Simulation summary

Compound & Symmetry & Method & Remark & Result \\
\hline
MgSiB₂O₆ & #148 & DFT (r2SCAN) & - & formation energy -2.78 eV per atom \\
Ti₂ZrN₃ & #12 & DFT (r2SCAN) & - & bulk modulus 274 GPa \\
CoW₂VB₃ & #63 & DFT (r2SCAN) & - & density 12.31 g/cm³; energy above competing phases 6 meV/atom; cohesive energy 6.82 eV/atom; states at Fermi level 0.50 per eV per atom \\
TcRbO₃ & #221 & r2SCAN+rVV10 & - & bulk modulus 199 GPa \\
Pa₂Sr₂O₇ & #227 & DFT (r2SCAN) & - & formation energy -3.66 eV per atom \\
AlW₂GeSi₂ & #99 & DFT (r2SCAN) & - & volume 14.2 Å³ per atom \\
Ti₁₇N₁₈ & #156 & r2SCAN+rVV10 & - & volume 9.5 Å³ per atom \\
ZnCaBa(001) & #129 & DFT (r2SCAN) & on (001), next to Ba, Ca and Zn & barrier to splitting adsorbed N2 in r2SCAN 0.46 eV; transition-state energy for splitting N2 in r2SCAN -0.43 eV; energy of N2's fragments side by side in r2SCAN -1.92 eV \\